Calculated properties

With PBEsol on rescaled r2SCAN geometries, we obtain for vacancy-trapped fluorine in Hf (space group P6_3/mmc, No. 194) (vacancy creation plus F insertion beside 3 Hf, HF dissociating to supply F and give off H2) (remark: not checked against measurements) a solution energy (without zero-point energy) of 1.01 eV and a solution energy (with zero-point energy from r2SCAN) of 0.94 eV.
Calculations on substitutional Bi on the W site in WC (space group P-6m2, No. 187) with RPBE on r2SCAN geometries (remark: not checked against measurements) yield a solution energy (against bulk Bi and bulk W) of 8.15 eV.
With RPBE on r2SCAN geometries, we obtain for substitutional Cd on the Ta site in TaN (space group P-62m, No. 189) (most stable of the symmetry-inequivalent sites) (remark: not checked against measurements; may not be converged with the cell's size) a solution energy (against bulk Cd and bulk Ta) of 4.11 eV.
Calculations on substitutional vanadium on the Zr site in ZrSi2 (space group Cmcm, No. 63) (chemical potentials bounded by the elemental phases or spontaneous vacancy formation, competing compounds not considered) with DFT-r2SCAN (remark: not checked against measurements) yield a solution energy (Zr-rich, V from bulk V) of 1.60 eV and a solution energy (Si-rich, V from bulk V) of 0.02 eV.
Calculations on the bound N–vacancy pair, with the vacancy on the Mo site, in Mo3Si (space group Pm-3n, No. 223) (N coordination: 1 Si + 3 Mo, incl. E_f of the Mo vacancy, μ_N from N2(g), μ_Mo from elemental Mo) with r2SCAN+rVV10 on rescaled r2SCAN geometries (remark: not checked against measurements) yield a solution energy (without zero-point energy) of 2.78 eV and a solution energy (with zero-point energy from r2SCAN) of 2.78 eV.
With DFT-r2SCAN, we obtain for an extra nickel atom in compacted amorphous SiO2 (charge state -1, E_F at midgap, averaged over the lowest-energy site of each cell) (remark: not checked against measurements; the glass is a bond-switching model) a solution energy (against bulk Ni) of 4.47 eV and a solution energy (against a free Ni atom) of -0.12 eV.
With PBEsol on r2SCAN geometries, we obtain for substitutional Rh on the C site in TiC (space group Fm-3m, No. 225) (remark: not checked against measurements) a solution energy (against bulk Rh and diamond) of 5.07 eV.
Calculations on Mg on Ta's site in Ta5N6 (space group P63/mcm) (the lowest of the inequivalent sites) with optB86b-vdW on r2SCAN geometries (remark: not checked against measurements) yield a solution energy (against bulk Mg and bulk Ta) of -1.13 eV.
Calculations on amorphous SiBCN with 8% H and one added Ni atom (charge state +1, E_F at midgap, averaged over the lowest-energy site of each cell) with r2SCAN+rVV10 on r2SCAN geometries (remark: not checked against measurements; the glass is a bond-switching model; the guest binds to a flaw of the glass in some cells; charge or spin leaves the guest in some cells; the glass settled further in some cells) yield a solution energy (against bulk Ni) of 0.63 eV and a solution energy (against a free Ni atom) of -4.22 eV.
Calculations on substitutional Mo on the Ti site in TiSi2 (space group Cmcm, No. 63) with RPBE on r2SCAN geometries (remark: not checked against measurements) yield a solution energy (against bulk Mo and bulk Ti) of 1.22 eV.
With r2SCAN+rVV10 on r2SCAN geometries, we obtain for an extra Sb atom in hydrogenated amorphous silicon carbide (SiC:H) with 42% H (charge +1, Fermi level at mid-gap, mean over cells' lowest sites) (remark: not checked against measurements; the glass is a bond-switching model; the glass settled further in some cells) a solution energy (against bulk Sb) of 2.53 eV and a solution energy (against a free Sb atom) of -0.26 eV.
Calculations on Sb_i in amorphous Al2O3 (charge state +1, E_F at midgap, averaged over the lowest-energy site of each cell) with HSE06 on r2SCAN geometries (remark: not checked against measurements; a learned potential made the glass) yield a solution energy (against a free Sb atom) of 0.06 eV.